Simulation summary

rev-vdW-DF2//r2SCAN+rVV10 gives WF₆ on α-cristobalite SiO₂(101) with 4.9 F/nm² (molecular adsorbate, areal density 0.61 nm⁻²) (remark: not checked against measurements) a ΔE_ads (negative means binding) of -0.21 eV.
transition-state theory on rev-vdW-DF2//r2SCAN+rVV10 predicts that the reaction HfCp(NMe2)3 → C11H22HfN3* + H* (by C-H scission; HfCp(NMe2)3 = (cyclopentadienyl)tris(dimethylamido)hafnium) at a full inhibitor layer of pivalic acid (bound by tBuCOOH → C5H9O2* + ½ H2; 3.4 per nm²) on clean Cu(111) (A = 1.48 nm², P = 10 Pa) (remark: not checked against measurements; a product has no bond to the surface, and might desorb; an unconfirmed saddle; the inhibitors move aside, over an unknown barrier; with estimated vibrations) has a log kb (base 10, backward reaction, s⁻¹) at 250 °C of 6.8.
r2SCAN (VASP) predicts that substitutional Ti on the Si site at the (5,3) triple Shockley stacking fault on the (0001) plane in SiC in P6₃mc (4H stacking, Zhdanov indices ordered towards the Si face, total charge 0 e) (remark: not checked against measurements) has a segregation energy at the site closest to the fault plane (relative to the bulk cubic site, negative if bound) of 0.085 eV and an energy of segregation from the cubic site of the bulk crystal to the preferred site close to the fault (negative when bound) of 0.008 eV.
r2SCAN+rVV10 predicts that the reaction O-Hf(C5H5)(NMe2)2* + H2O → O-Hf(C5H5)(NMe2)(OH)* + HNMe2 (co-reactant's ligand exchange; following O-H* + HfCp(NMe2)3 → O-Hf(C5H5)(NMe2)2* + HNMe2; the grafted Hf is bonded to two O of the surface) on hydroxylated monoclinic HfO2(-111), with 2.3 terminal OH and 2.3 bridging OH per nm² (1.31 nm² cell) has a zero-point energy correction to the activation energy from the adsorbed state of -0.08 eV, a zero-point energy correction to the transition-state energy relative to the separated reactants of 0.05 eV, a ZPE shift of the initial-state adsorption energy (before reaction) of 0.13 eV and a ΔE_ZPE of the overall reaction, from separated reactants to separated products of 0.05 eV.
harmonic transition-state theory on RPBE//rev-vdW-DF2 gives the elementary step CH₃NH₂* + * → CH₃* + NH₂* on Al-terminated Al₃Ta(110) a log10 of the rate constant of the forward reaction in s⁻¹ at 200 °C of -3.3, a log10 of the rate constant of the forward reaction in s⁻¹ at 300 °C of -0.2, a log10 of the rate constant of the forward reaction in s⁻¹ at 400 °C of 2.0, a log10 kb (s⁻¹ per site, unit coverages) at 300 °C of -9.0 and a log₁₀ of the surface reaction probability per collision from the gas phase at 300 °C of -12.0.
r2SCAN+rVV10 gives a t-Hf₀.₅Zr₀.₅O₂ (101) slab in vacuum (P42/nmc, 6 cation layers) (indexed on a 3.6 × 3.6 × 5.2 Å cell, Hf and Zr in alternate planes, bare, doped with 2 Gd for Hf and 1 O vacancy per 45 Å² cell, dopants in the outermost cation layer) (remark: not checked against measurements; the doped film is only metastable; the k-mesh can miss a band edge; 4f levels left out) an ionization potential (IP) at the face nearest the dopants of 6.92 eV, an IE (face away from the dopants) of 7.08 eV, a depth of the conduction band minimum below the vacuum level of the face near the dopants of 2.61 eV, an EEA at the face opposite the dopant side of 2.77 eV and a calculated band gap Eg (counting any surface states) of 4.3 eV.
ωB97M-V/SMD//B3LYP-D4 with 12 explicit outer waters predicts that the dissociation of aqueous [PdCl₂(H₂O)₂] into H⁺ and [PdCl₂(OH)(H₂O)]⁻ (remark: this method missed its lab check; the method's mean absolute error on like measurements is 1.6 log units) has an acid dissociation exponent at 25 °C of 4.4 and a standard Gibbs free energy change for the reaction at 25 °C of 25.0 kJ/mol.
RPBE-D3//r2SCAN+rVV10 predicts that Al(CH3)2Cl/AlN(101̄0) (clean surface) (coverage 1.08 per nm², reacted: split into AlCH3Cl (on Al and N) and CH3 (on Al), 1 Al-C bond opened) (remark: not checked against measurements; counts from the monomer, though the vapour can be largely dimers; other products may be lower) has a reactive chemisorption energy, gas-phase reference (negative = exothermic) of -3.50 eV.
TASK gives near-interface oxygen vacancy in a-SiO₂/a-InGaZnO₄ (d = 1.2 Å from interface 2 into a-InGaZnO₄, local coordination 3 × In) (remark: one site in one model; not converged with the cell's size; an unsure charge correction; the same calculation in HSE06 missed its lab check) a U_eff (q = -1) of -0.56 eV.
HSE06-D3(BJ)//r2SCAN+rVV10 gives the reaction In* + 3 F* + HI(g) → In vacancy + InF2I(g) + HF(g) at a top In atom (originally bonded to 3 O and 3 F) on fluorinated (111) surface of cubic bixbyite In₂O₃, 3.4 F atoms/nm² (1.78 nm² surface cell) (remark: r2SCAN+rVV10 missed its lab check on which materials etch) an overall reaction energy, normalised to the number of atoms removed of 5.01 eV.
HSE06 on r2SCAN geometries gives an O atom (bonded to 1 In and 2 Ga; 3.62 Å from the defect) at an O vacancy (charge 0; the missing O was bonded to 3 In; nearest metals In at 1.7 Å, In at 1.9 Å, In at 2.0 Å, Zn at 3.1 Å and Zn at 3.4 Å) in amorphous InGaZnO₄ with a low mass density of 4.75 g cm⁻³ (remark: such values missed their lab check; a learned potential made the glass) a ¹⁷O quadrupole coupling C_Q (eQV_zz/h) of 5.73 MHz.
r2SCAN+rVV10//rev-vdW-DF2 gives SiO* on Al-terminated Al₃Ti(110) (remark: the same calculation in rev-vdW-DF2 missed its lab check on binding energies; some starts fell apart, so it may be short-lived) a harmonic Gibbs free energy of adsorption at 10 Pa and 200 °C of -1.61 eV, a harmonic Gibbs free energy of adsorption at 10 Pa and 300 °C of -1.36 eV and a harmonic Gibbs free energy of adsorption at 10 Pa and 400 °C of -1.11 eV.